DFT results

## CaBi2S2F4 [I4/mmm]
r²SCAN results
valence-band hole effective mass within the ab plane: 0.30 mₑ
c-axis hole effective mass: 36 mₑ

## K5NpO5 [C2]
r²SCAN results
b-axis hole mass mh,b: 3.3 mₑ

## Rh₇La₃P₂ [No. 65]
r²SCAN results
volume per atom: 18.0 Å^3/atom

## C₄H₆Cl₂CuN₂O₂ [No. 7]
r2SCAN+rVV10 results
bulk modulus K: 20 GPa

## FeZnAgF₆ [No. 163]
r2SCAN+U shifted to the HSE06 gap results
refractive index at 589 nm (E ⊥ c): 1.63
refractive index nc at 589 nm: 1.62

## Mg3Pt4B3 [I-43d]
r²SCAN results
density of electronic states at εF: 0.12 per eV per atom

## Pt₂ScSi₃ [No. 12]
r²SCAN results
ħω_p (intraband, unscreened): 3.20 eV
smallest principal Drude plasma energy ħω_p: 2.20 eV
lowest plasmon energy ħω_pl: 19.27 eV
fraction of incident sunlight absorbed by an opaque specimen: 50 %
light transmittance τv of a 10 nm layer: 25 %
spectral width of the indefinite-permittivity range: 0.00 eV

## KSnO(AsO4) [Pna21]
HSE results
calculated VBM–CBM gap: 4.27 eV